{"compound": "(010)-oriented CdHg2ZnS4 surface", "space_group": "Cm", "system": "slab thickness = 4.1 Å", "method": "GGA-PBE", "IP [eV]": 5.83}
{"compound": "(100)-oriented tetragonal rutile SnO2 surface", "system": "slab thickness = 9.5 Å", "method": "GGA-PBEsol", "IP [eV]": 8.10, "measured": "SnO2 (P42/mnm): ionisation energy = 8.6 eV"}
{"compound": "CdS", "system": "(110) film, about 10 Å thick, with O for the outermost S", "method": "HSE06@PBE", "IP [eV]": 6.11}
{"compound": "(110)-oriented tetragonal zircon BiVO4 surface", "system": "slab thickness = 5.2 Å", "method": "GGA-PBE", "IP [eV]": 7.72}
{"compound": "wurtzite BP", "space_group": "P63mc", "system": "(10-10) surface, 5.5 Å film", "method": "r²SCAN", "IP [eV]": 5.61}
{"compound": "Sc4AlInN6", "space_group": "Cmmm", "system": "(010) surface, 20.2 Å film", "method": "RPBE", "IP [eV]": 3.64}
{"compound": "(010)-oriented Sr3As4 surface", "space_group": "Fdd2", "system": "slab thickness = 8.9 Å", "method": "HSE06@PBE", "IP [eV]": 3.62}
{"compound": "ZrSe3", "space_group": "P21/m", "system": "sheet, 2 layers", "method": "LDA+SOC", "IP [eV]": 5.42}